DFT results

Compound & Symmetry & System & Method & Remark & Result \\
\hline
cubic InAs & F-43m & substitutional B impurity at the As site (B_As), defect charge of -2 & HSE06 (partly with r²SCAN force constants) + T-matrix & not checked against measurements; the defect's scattering is probably a little low; a charged defect's resonance can depend on the cell's size & lowest resonant phonon-scattering frequency (sharp or broad, from the scattering phase shifts) 2.5 THz \\
Si(100)-(2×1):H surface (one H per dimer atom) after substitution of Br for H at 1.7 sites/nm² & - & recoil ejection of SiBr from the surface, whole SiBr group kicked along the outward surface normal, 3 Si–Si bonds to the surface, group's Si atom 2.08 Å below the topmost atom, 1.18 nm² cell, 0 K & r²SCAN+rVV10 on r²SCAN geometries & the same calculation in r2SCAN missed its lab check on differences between elements' cohesive energies & frozen-atom removal energy (to take neutral SiBr far away with every atom frozen) 6.65 eV \\
first transition state of Ge-O bond breaking in the aqueous etching of GeO2 by H3PO4 (modeled with the Ge(OH)3-OGe(OH)3 cluster) & - & 1 further explicit water, etchant at 1 mol/L, associative path; at this point: Ge-O forms and H transfer & ωB97M-V/SMD//B3LYP-D4 & - & Ge-O Wiberg bond order (bond to the leaving group) 0.67; intrinsic atomic orbital charge on the central Ge 1.74 e; intrinsic atomic orbital charge on the leaving O -0.92 e; Ge-O Wiberg bond order (forming bond) 0.33 \\
amorphous indium gallium zinc oxide with an atomic ratio of In:Ga:Zn = 4:1:1 & - & Ga atom (neighbours O at 1.80, 1.85 and 1.89 Å; H at 1.64 Å; nearest metal In at 3.36 Å; 1.64 Å from the defect) at interstitial H (charge -1; as H on metal; nearest metals Ga at 1.6 Å, In at 2.0 Å, In at 3.1 Å, In at 3.3 Å and In at 3.4 Å) & HSE06 ΔSCF on r²SCAN geometries & not checked against measurements; a learned potential made the glass; usually not the lowest form at this charge; includes a lasting rearrangement of the glass; without the cell's charged background, about 0.2 eV higher per unit of positive charge & core-level Ga 2p binding-energy shift (relative to its element's mean in the defect-free film) 0.07 eV \\
α-cristobalite SiO2(101) with 2.4 OSiMe3 and 2.4 OH per nm² & - & C atom (in a molecule with no bond to the surface; bonded to 3 H and O; one of 3 alike) of intact adsorbed Si(nPr)(OMe)3, coverage 0.61 per nm² & HSE06 ΔSCF on r²SCAN+rVV10 geometries & not checked against measurements; one of several forms of this termination & core-level C 1s binding-energy shift (relative to C bonded to 3 H and O in gaseous Si(nPr)(OMe)3, a mean over 3 such atoms) -0.93 eV \\
clean InAs (110) & - & neutral Al atom on In's site, slab model with a 1.57 nm² lateral cell & HSE06-D3(BJ)//r²SCAN+rVV10 & r2SCAN+rVV10 missed its lab check & segregation energy from the sixth atomic layer to the top atomic layer (negative if favourable) 0.29 eV; segregation energy from the sixth atomic layer to the second atomic layer (negative if favourable) -0.03 eV; segregation energy from the sixth atomic layer to the third atomic layer (negative if favourable) -0.01 eV; segregation energy from the sixth atomic layer to the fourth atomic layer (negative if favourable) -0.01 eV \\
pristine (111) facet of Pt & - & ordered monolayer of the alcohol C4H10O (R-OH → RO* + ½ H2, R = butyl), 4.28 molecules per square nanometre, with 2 in the computational cell & optB88-vdW on rev-vdW-DF2 geometries & this kind of calculation missed its lab check; such changes were mostly too negative; noisy by about 0.05 eV & change in work function on coating -1.01 eV \\
organosilicate glass (SiCOH) with CH3/Si = 1/3 (Si30C10O55H30 model) & - & reaction Si-CH3 + CH3OH → Si-OCH3 + CH4 of one molecule with one Si-CH3 bond, site selected for a low-lying product state, Si–C distance 1.83 Å, first shell of 3 O and 1 C for the attacked Si, 3 H and 1 Si for the leaving C, Si–C–neighbor angles 110°, 111°, 112° & r²SCAN+rVV10 & this method missed its lab check on reaction energies; the glass is a bond-switching model & reaction energy (from the free gas and the empty glass, with the by-product removed to the gas, negative if favourable) -1.41 eV \\
a single Mg adatom at a B step (with a triangular microfacet) of Ag(111) & - & - & RPBE & the same calculation in r2SCAN+rVV10 missed its lab check on barriers & hopping barrier on the upper terrace 0.029 eV; hopping barrier along the step's foot 0.175 eV; barrier for descending the step by a hop, from its upper edge 0.255 eV; Ehrlich-Schwoebel barrier by a hop (descent saddle less terrace saddle) 0.218 eV; barrier for descending the step by exchange, from its upper edge 0.067 eV; Ehrlich-Schwoebel barrier by exchange (descent saddle less terrace saddle) 0.030 eV \\
S-adsorbed Rh(111) (θ = 4.0 S/nm², initially adsorbate-free surface) & - & reaction H2S(g) → S(surface) + H2(g), periodic surface cell, 0.75 nm² in area & rev-vdW-DF2//r²SCAN+rVV10 & r2SCAN+rVV10 missed its lab check; r2SCAN+rVV10's magnetism here may be an artefact & mean reaction energy (from zero up to this coverage) -2.32 eV \\
an NbOI2-type monolayer of NbOI2 & - & at -2% strain along the halogen-bridged axis with the other axis held, relaxed from a polar start & r2SCAN & not checked against measurements & lattice constant along the metal-oxygen chain axis 3.916 Å; lattice constant along the halogen-bridged axis 7.399 Å; thickness between its outer atomic planes 4.62 Å; metal dimerization (long minus short metal-metal distance across the halogen bridges) 1.239 Å; in-plane 2D polarization 139 pC/m; effective charge of a metal atom over its polar displacement 9.4 e \\
P-4m2 InAlP2 doped with 1.4×10²¹ cm⁻³ Si (12.5% of the Al sites) & - & ordered alloy, periodic dopants in charge state q = 0, undoped lattice parameters from r2SCAN, w/o SOC & TASK on r²SCAN geometries & not checked against measurements; the Fermi level is uncertain; the sampled k-points may miss some valleys & Fermi level above the conduction band edge 0.214 eV \\